Calculated properties

At the r2SCAN level, Ga$_5$ZnO$_8$ (F-43m) shows an unscreened Drude plasma energy of 2.99 eV, a lowest plasmon energy of 1.90 eV, an interband absorption edge of 0.92 eV, an above-plasmon transparency window width of 4.08 eV, a fraction of incident sunlight absorbed by an opaque specimen of 72 % and a fraction of daylight transmitted by a 10-nm-thick film of 94 %.
At the r2SCAN level, CuPt$_2$Ti$_2$ (P4/mbm) shows an unscreened Drude plasma energy of 3.75 eV, a lowest bare plasma energy over all polarisations of 3.14 eV, a lowest plasmon energy of 11.80 eV, a fraction of incident sunlight absorbed by an opaque specimen of 43 %, a fraction of daylight transmitted by a 10-nm-thick film of 22 % and a hyperbolic bandwidth of 0.00 eV.
At the r2SCAN level, Sn$_4$Pt$_3$ScLa$_2$ (P-4m2) shows an unscreened Drude plasma energy of 3.38 eV, a lowest bare plasma energy over all polarisations of 1.63 eV, a lowest plasmon energy of 13.14 eV, a fraction of incident sunlight absorbed by an opaque specimen of 48 %, a fraction of daylight transmitted by a 10-nm-thick film of 29 % and a hyperbolic bandwidth of 0.00 eV.
At the r2SCAN level, AlPtO$_2$ (R-3m) shows an unscreened Drude plasma energy of 4.85 eV, a lowest bare plasma energy over all polarisations of 0.49 eV, a lowest plasmon energy of 5.35 eV, a −ε′/ε″ (633 nm) of 0.06, a fraction of incident sunlight absorbed by an opaque specimen of 53 % and a fraction of daylight transmitted by a 10-nm-thick film of 66 %.
According to r2SCAN, Cu$_3$Ba (P6$_3$/mmc) has an unscreened Drude plasma energy of 3.90 eV, a lowest bare plasma energy over all polarisations of 2.32 eV, a lowest plasmon energy of 6.99 eV, a −ε′/ε″ (633 nm) of 0.82, a fraction of incident sunlight absorbed by an opaque specimen of 39 % and a fraction of daylight transmitted by a 10-nm-thick film of 45 %.
At the r2SCAN level, Al$_9$Ga$_2$Ca$_3$ (Immm) shows an unscreened Drude plasma energy of 4.80 eV, a lowest bare plasma energy over all polarisations of 3.88 eV, a lowest plasmon energy of 13.57 eV, a −ε′/ε″ (633 nm) of 0.16, a fraction of incident sunlight absorbed by an opaque specimen of 31 % and a fraction of daylight transmitted by a 10-nm-thick film of 13 %.
According to r2SCAN, Zn$_3$Mg$_9$La (C2/m) has an unscreened Drude plasma energy of 4.36 eV, a lowest bare plasma energy over all polarisations of 3.55 eV, a lowest plasmon energy of 11.19 eV, a −ε′/ε″ (633 nm) of 1.0, a fraction of incident sunlight absorbed by an opaque specimen of 25 % and a fraction of daylight transmitted by a 10-nm-thick film of 19 %.
According to r2SCAN, InHf$_4$C$_2$Te (P-6m2) has an unscreened Drude plasma energy of 3.19 eV, a lowest bare plasma energy over all polarisations of 1.67 eV, a lowest plasmon energy of 18.73 eV, a fraction of incident sunlight absorbed by an opaque specimen of 47 %, a fraction of daylight transmitted by a 10-nm-thick film of 33 % and a hyperbolic bandwidth of 0.00 eV.
At the r2SCAN level, NbNi6Te2 (I4mm) shows an unscreened Drude plasma energy of 3.01 eV, a lowest bare plasma energy over all polarisations of 2.01 eV, a lowest plasmon energy of 16.83 eV, a −ε′/ε″ (633 nm) of 0.02, a fraction of incident sunlight absorbed by an opaque specimen of 41 % and a fraction of daylight transmitted by a 10-nm-thick film of 20 %.
At the r2SCAN level, BePt$_2$Lu (Cmcm) shows an unscreened Drude plasma energy of 4.25 eV, a lowest bare plasma energy over all polarisations of 3.90 eV, a lowest plasmon energy of 13.90 eV, a −ε′/ε″ (633 nm) of 0.16, a fraction of incident sunlight absorbed by an opaque specimen of 41 % and a fraction of daylight transmitted by a 10-nm-thick film of 26 %.
According to r2SCAN, Zn$_2$Rh (Fddd) has an unscreened Drude plasma energy of 5.14 eV, a lowest bare plasma energy over all polarisations of 3.89 eV, a lowest plasmon energy of 15.34 eV, a fraction of incident sunlight absorbed by an opaque specimen of 43 %, a fraction of daylight transmitted by a 10-nm-thick film of 25 % and a hyperbolic bandwidth of 0.00 eV.
At the r2SCAN level, MnFe6Co (R-3m) shows an unscreened Drude plasma energy of 5.17 eV, a lowest bare plasma energy over all polarisations of 5.05 eV, a lowest plasmon energy of 7.08 eV, a −ε′/ε″ (633 nm) of 0.16, a fraction of incident sunlight absorbed by an opaque specimen of 39 % and a fraction of daylight transmitted by a 10-nm-thick film of 26 %.
According to r2SCAN, AlPt$_6$Ge (P4/mmm) has an unscreened Drude plasma energy of 3.05 eV, a lowest bare plasma energy over all polarisations of 2.99 eV, a lowest plasmon energy of 21.44 eV, a fraction of incident sunlight absorbed by an opaque specimen of 42 %, a fraction of daylight transmitted by a 10-nm-thick film of 11 % and a hyperbolic bandwidth of 0.00 eV.
At the r2SCAN level, Ba3Bi2InO9 (P-3m1) shows an unscreened Drude plasma energy of 2.68 eV, a lowest bare plasma energy over all polarisations of 1.76 eV, a lowest plasmon energy of 1.33 eV, an interband absorption edge of 2.61 eV, an above-plasmon transparency window width of 1.28 eV and a fraction of incident sunlight absorbed by an opaque specimen of 73 %.
At the r2SCAN level, Mg2PtSn2 (C2/m) shows an unscreened Drude plasma energy of 4.52 eV, a lowest bare plasma energy over all polarisations of 3.51 eV, a lowest plasmon energy of 14.07 eV, a fraction of incident sunlight absorbed by an opaque specimen of 41 %, a fraction of daylight transmitted by a 10-nm-thick film of 23 % and a hyperbolic bandwidth of 0.00 eV.
At the r2SCAN level, BaY2Ga6 (P6/mmm) shows an unscreened Drude plasma energy of 3.39 eV, a lowest bare plasma energy over all polarisations of 3.05 eV, a lowest plasmon energy of 12.53 eV, a −ε′/ε″ (633 nm) of 0.06, a fraction of incident sunlight absorbed by an opaque specimen of 52 % and a fraction of daylight transmitted by a 10-nm-thick film of 36 %.
At the r2SCAN level, InNi$_4$Mg (F-43m) shows an unscreened Drude plasma energy of 4.50 eV, a lowest plasmon energy of 12.24 eV, a −ε′/ε″ (633 nm) of 0.81, a fraction of incident sunlight absorbed by an opaque specimen of 33 %, a fraction of daylight transmitted by a 10-nm-thick film of 31 % and a mean interband ε″ (800–2500 nm) of 43.
At the r2SCAN level, Ag2Au3In (Cmmm) shows an unscreened Drude plasma energy of 7.78 eV, a lowest bare plasma energy over all polarisations of 7.62 eV, a −ε′/ε″ (633 nm) of 1.7, a fraction of incident sunlight absorbed by an opaque specimen of 17 %, a fraction of daylight transmitted by a 10-nm-thick film of 36 % and a hyperbolic bandwidth of 0.00 eV.
At the r2SCAN level, CuPd$_9$Sc$_2$ (P4/mmm) shows an unscreened Drude plasma energy of 3.93 eV, a lowest bare plasma energy over all polarisations of 3.23 eV, a lowest plasmon energy of 8.82 eV, a fraction of incident sunlight absorbed by an opaque specimen of 40 %, a fraction of daylight transmitted by a 10-nm-thick film of 15 % and a hyperbolic bandwidth of 0.00 eV.
At the r2SCAN level, GaCuZr (Imm2) shows an unscreened Drude plasma energy of 3.86 eV, a lowest bare plasma energy over all polarisations of 3.21 eV, a lowest plasmon energy of 15.52 eV, a fraction of incident sunlight absorbed by an opaque specimen of 48 %, a fraction of daylight transmitted by a 10-nm-thick film of 31 % and a hyperbolic bandwidth of 0.00 eV.
According to r2SCAN, CuZr$_4$C$_2$ (Cmcm) has an unscreened Drude plasma energy of 2.45 eV, a lowest bare plasma energy over all polarisations of 1.80 eV, a lowest plasmon energy of 17.38 eV, a fraction of incident sunlight absorbed by an opaque specimen of 50 %, a fraction of daylight transmitted by a 10-nm-thick film of 38 % and a hyperbolic bandwidth of 0.00 eV.
According to r2SCAN, TaMn$_2$Si (Fm-3m) has an unscreened Drude plasma energy of 3.16 eV, a lowest plasmon energy of 0.80 eV, an above-plasmon transparency window width of 0.00 eV, a fraction of incident sunlight absorbed by an opaque specimen of 50 %, a fraction of daylight transmitted by a 10-nm-thick film of 14 % and a mean interband ε″ (800–2500 nm) of 6.6.
According to r2SCAN, SnV$_3$Ta$_2$ (P6$_3$/mmc) has an unscreened Drude plasma energy of 2.85 eV, a lowest bare plasma energy over all polarisations of 2.72 eV, a lowest plasmon energy of 8.06 eV, a −ε′/ε″ (633 nm) of 0.13, a fraction of incident sunlight absorbed by an opaque specimen of 40 % and a fraction of daylight transmitted by a 10-nm-thick film of 20 %.
According to r2SCAN, PrRu3B2 (P6/mmm) has an unscreened Drude plasma energy of 4.55 eV, a lowest bare plasma energy over all polarisations of 4.11 eV, a lowest plasmon energy of 15.13 eV, a −ε′/ε″ (633 nm) of 0.06, a fraction of incident sunlight absorbed by an opaque specimen of 39 % and a fraction of daylight transmitted by a 10-nm-thick film of 32 %.